Calculated properties

4H-silicon carbide (space group No. 186), complex formed by a vanadium substitutional on Si and the C self-interstitial, 4H polytype, charge 0, Cs symmetry, local vibrational mode: the 2nd highest of 3, an asymmetric Si-C-V stretch
functional: HSE06 at r2SCAN's lattice
remark: may lie within the host's longitudinal optical band
ν_harm: 991 cm⁻¹

bixbyite In2O3 (space group Ia-3), W on In's site next to interstitial O, charge +1, C1 symmetry, local vibrational mode: the highest of 5, mainly a stretch of W-O
functional: PBEsol at r2SCAN's lattice
remark: its lab check passed, but had no case like this
ν_harm: 828 cm⁻¹

otherwise H-covered Si(001)-2×1, band of the Si-Ge stretch of GeH3 bonded to Si (mixed with the motion of the slab's own bonds; one mode per cell) at the reacting site after the step Ge2H6(g) → GeH3* + GeH3* (at the two atoms of one dimer (bare Si and bare Sn)), 2.4 nm² cell
functional: rev-vdW-DF2
remark: the product may have lower forms; less sure, as it couples to atoms that were held
ν̃_harm: 397 cm⁻¹

pristine Mo(110) slab, band of the rock of CH3 bonded to Mo and Si (the 2nd highest in wavenumber of 3 such; 2 modes per cell) at the reacting site after the step SiHMe3 → SiMe3* + H*, 1.1 nm² cell
functional: r2SCAN+rVV10
remark: such values missed their lab check in r2SCAN+rVV10; the product may have lower forms
intensity-weighted band centre (harmonic): 755 cm⁻¹
harmonic wavenumber after deuteration (H → D): 597 cm⁻¹

rock-salt magnesia, B_Mg–Na_Mg complex, charge -1, Cs symmetry, local vibrational mode: the 3rd highest of 3
functional: HSE06 at r2SCAN's lattice
remark: its lab check passed, but had no case like this; may lie within the host's longitudinal optical band
ν_harm: 741 cm⁻¹

α-cristobalite SiO2(101) with 4.9 single silanols per nm², gain peak (mostly the symmetric C-H stretch of CH3 bonded to Si) in the infrared difference spectrum (after less before, reacting groups only, field normal to the surface, 20 cm-1 line width) of the step O-H* + SiMe3(NEt2) → O-SiMe2(NEt2)* + CH4, 1.6 nm² cell
functional: r2SCAN+rVV10
remark: such values missed their lab check in r2SCAN+rVV10; the product may have lower forms
ν̃_harm: 3022 cm⁻¹

hydroxylated α-Al2O3(0001), with 15.3 bridging OH per nm², band of the bend of OH bonded to two Al (2 modes per cell) at the reacting site after the step O-H* + O-SiMe2(NMe2)* → (O)2SiMe2* + HNMe2 (earlier: SiMe2(NMe2)2 binds at O-H and loses NMe2 as HNMe2), 1.4 nm² cell
functional: PBEsol
remark: such values missed their lab check in r2SCAN+rVV10; the product may have lower forms; less sure, as it couples to atoms that were held
intensity-weighted band centre (harmonic): 769 cm⁻¹

alpha-stannous oxide (space group No. 129), N_O center, charge -1, S4 but nearly D2d symmetry, local vibrational mode: the only one, 2-fold degenerate
functional: RPBE at r2SCAN's lattice
remark: its lab check passed, but had no case like this
ν_harm: 555 cm⁻¹

pristine Ru(0001) slab, band of the antisymmetric Ru-B stretch of B bonded to three Ru (the lower in wavenumber of 2 such; one mode per cell) at the reacting site after the step BH3 → BH2* + H*, 1.0 nm² cell
functional: rev-vdW-DF2
remark: such values missed their lab check in r2SCAN+rVV10; the product may have lower forms
ν̃_harm: 384 cm⁻¹

cubic gallium(III) arsenide, P_Ga center, charge +2, Td symmetry, local vibrational mode: the only one, 3-fold degenerate
functional: HSE06 at r2SCAN's lattice
harmonic vibrational frequency (64-site supercell, single k-point): 345 cm⁻¹

diamond-cubic germanium, F_i–F_i complex, at the measured lattice, charge 0, C2h symmetry, local vibrational mode: the 3rd highest of 4, shared by the defect's F and F
functional: HSE06
remark: the cell may be too small
harmonic vibrational frequency (64-site supercell, single k-point): 345 cm⁻¹

baddeleyite (zirconium dioxide), Si_Zr–Va_O complex, charge +2, at a 4-fold site of O and a 3-fold site of O, C1 symmetry, local vibrational mode: the 2nd highest of 2
functional: PBEsol at r2SCAN's lattice
remark: its lab check passed, but had no case like this; may lie within the host's longitudinal optical band
ν_harm: 803 cm⁻¹

hexagonal gallium(III) nitride, B_Ga–Cd_Ga complex, charge -1, C1 symmetry, local vibrational mode: the 3rd highest of 7
functional: PBEsol at r2SCAN's lattice
remark: may lie within the host's longitudinal optical band
ν_harm: 740 cm⁻¹

pristine Au(111) slab, gain peak (mostly the symmetric C-H stretch of CH3 bonded to N) in the infrared difference spectrum (after less before, reacting groups only, field normal to the surface, 20 cm-1 line width) of the step SiMe3(NMe2) → SiMe3* + NMe2*, 1.2 nm² cell
functional: r2SCAN+rVV10
remark: such values missed their lab check in r2SCAN+rVV10; the real surface's full reconstruction is left out; the product may have lower forms
ν̃_harm: 2930 cm⁻¹

hydroxylated m-HfO2(-111) (2.3 terminal OH and 2.3 μ-OH per nm²), band of the Hf-O stretch of OH bonded to Ga and Hf (mixed with the Ga-O stretch of OH bonded to Ga and Hf; one mode per cell) at the reacting site after the step O-H* + GaEt3 → O-GaEt2* + C2H6, 1.3 nm² cell
functional: PBEsol
remark: such values missed their lab check in r2SCAN+rVV10; the product may have lower forms; less sure, as it couples to atoms that were held
ν̃_harm: 376 cm⁻¹

a-InGaZnO4 terminated by OH at an areal density of 6.9 nm⁻², band of the antisymmetric Sn-C stretch of CH3 bonded to Sn (2 modes per cell) at the reacting site before the step O-SnMe3* + H2O → O-SnMe2(OH)* + CH4 (earlier: SnMe4 binds at O-H and loses Me as CH4), 1.2 nm² cell
functional: PBEsol
remark: such values missed their lab check in r2SCAN+rVV10; one small patch, and a learned potential made the glass
intensity-weighted band centre (harmonic): 530 cm⁻¹